Calculated properties

[PBEsol+DMFT] Nb2C (P-3m1), +2.4% shear strain between [1-100] and [11-20]: maximum PM-phase persistent d-shell moment = 0.019 μ_B, largest unscreened (instantaneous) d-shell local moment = 1.682 μ_B, mass enhancement m*/m = 1.080
[PBEsol+DMFT] Fe2Ca2N3 (C2/m), uniaxial strain ε = -0.8% along [010]: maximum PM-phase persistent d-shell moment = 1.071 μ_B, largest unscreened (instantaneous) d-shell local moment = 2.187 μ_B, mass enhancement m*/m = 2.180
[PBEsol+DMFT] Ni3Sr2Sb4 (P-4m2): maximum PM-phase persistent d-shell moment = 0.077 μ_B, largest unscreened (instantaneous) d-shell local moment = 0.946 μ_B, mass enhancement m*/m = 1.226
[PBEsol+DMFT] RuY2LiO6 (C2/m), at a pressure of 20 GPa: maximum PM-phase persistent d-shell moment = 2.213 μ_B, largest unscreened (instantaneous) d-shell local moment = 2.554 μ_B